Calculated properties

Compound; Symmetry; Case; Functional; Result
CsMgAs; P4/nmm; (001) surface; r²SCAN+rVV10; ionization potential 1.52 eV
MnCo; Cmmm; -; r2SCAN; "largest atomic moment 3.49 μB; magnetisation 0.00 T; size of the spin polarisation at Fermi level 0.00 %; lead of parallel spins over the best other order -110 meV per magnetic atom"
BaYGaTaN3; P21/m; -; r2SCAN; volume 17.7 Å³ per atom
BaLaPd4Si4; P4/mmm; -; r2SCAN; "shear modulus 40 GPa; Young's modulus 102 GPa"